DFT results

## FePt2Si [#69]
r2SCAN meta-GGA results
mean density of states in a window of roughly ±0.2 eV centred on EF: 0.378 states/eV per atom
spin polarization around the Fermi energy: -27.13 %
largest on-site spin moment: 2.843 μB

## Ge3Pb [#115], biaxial ε∥ = -0.5%, (110) plane
r2SCAN meta-GGA results
mean density of states in a window of roughly ±0.2 eV centred on EF: 0.076 states/eV per atom
energy relative to the unstrained structure: 0.493 meV per atom
direction-averaged in-plane stress σip (positive for tension): -0.461 GPa

## Co2Mo3NiSi3 [#156], -2% axial strain in the [1-100] direction
AM05 results
mean density of states in a window of roughly ±0.2 eV centred on EF: 0.614 states/eV per atom

## Fe2Se6Sr [#162], P = 0.5 GPa
r2SCAN meta-GGA results
mean density of states in a window of roughly ±0.2 eV centred on EF: 0.386 states/eV per atom
spin polarization around the Fermi energy: -30.33 %
largest on-site spin moment: 2.625 μB

## AgF2 [Immm], +3% biaxial strain in the (010) plane
MS-B86bl results
mean density of states in a window of roughly ±0.2 eV centred on EF: 0.477 states/eV per atom
mean Fermi speed: 2.454 10⁵ m/s

## D019 WCo3 [P63/mmc], +0.8% biaxial strain in the (10-10) plane
r2SCAN meta-GGA results
mean density of states in a window of roughly ±0.2 eV centred on EF: 0.556 states/eV per atom
spin polarization around the Fermi energy: 15.51 %
largest on-site spin moment: 0.841 μB

## NaRhF6 [R-3], -0.5% biaxial strain in the (0001) plane
DFT (PBEsol) results
mean density of states in a window of roughly ±0.2 eV centred on EF: 0.895 states/eV per atom
spin polarization around the Fermi energy: -100 %
largest on-site spin moment: 1.190 μB
direction-averaged in-plane stress σip (positive for tension): -0.050 GPa

## Cu2O [#74], biaxial ε∥ = +1%, (010) plane
DFT (PBEsol) results
mean density of states in a window of roughly ±0.2 eV centred on EF: 0.150 states/eV per atom
energy relative to the unstrained structure: 0.391 meV per atom
direction-averaged in-plane stress σip (positive for tension): 0.785 GPa

## CoTi [#221], biaxial ε∥ = -1%, (110) plane
LDA (VWN) results
mean density of states in a window of roughly ±0.2 eV centred on EF: 1.339 states/eV per atom
mean Fermi speed: 3.301 10⁵ m/s
largest on-site spin moment: 0.000 μB

## Mo6Nb2Ta [#12]
r2SCAN meta-GGA results
mean density of states in a window of roughly ±0.2 eV centred on EF: 0.463 states/eV per atom

## AlGaInIr2PdTa3 [#6], +0.75% axial strain in the [001] direction
DFT (PBEsol) results
mean density of states in a window of roughly ±0.2 eV centred on EF: 0.450 states/eV per atom
energy relative to the unstrained structure: 0.529 meV per atom
axial stress under uniaxial loading (tensile positive): 1.638 GPa

## Mo4W5 [C2/m], -3% biaxial strain in the (001) plane, other dimensions held
r2SCAN meta-GGA results
mean density of states in a window of roughly ±0.2 eV centred on EF: 0.466 states/eV per atom
energy relative to the unstrained structure: 68.87 meV per atom
direction-averaged in-plane stress σip (positive for tension): -24.53 GPa